Calculations on an O atom (neighbours Ga at 1.83 Å (which has 4 O), Zn at 2.03 Å (4 O), In at 2.10 Å (5 O)) in a-InGaZnO4 at a low density of 5.24 g/cm³ (sample 1, generated by quenching, no defect introduced, smeared by 1 eV, energy axis anchored to the peak position measured for ZnO) with r2SCAN with a full core hole (remark: not checked against measurements; a learned potential made the glass) yield an O K-edge XAS peak cross-section (1st of 3 peaks) of 0.98 Mb, an absolute height of the 2nd of 3 peaks in the oxygen K-edge absorption spectrum of 0.82 Mb and an O K-edge absorption cross section at the 3rd of 3 peaks of 0.43 Mb.